Computed values

otherwise hydrogen-covered silicon (001)-(2×1) surface with SB steps in the rebonded configuration, reaction Si2H6(g) → SiH3* + SiH3* (dissociative adsorption) at the two atoms of the upper terrace's last dimer (bare Si and bare Si), 4.73 nm² simulation cell; r2SCAN+rVV10; Si-Si distance at the transition state (a bond that the reaction forms, shorter of two): 2.59 Å; Si-Si distance at the transition state (a bond that the reaction forms, longer of two): 2.94 Å; R(Si-Si) in the transition-state geometry, bond broken: 2.47 Å; lower bound on ν_imag at the transition state: 181 1/cm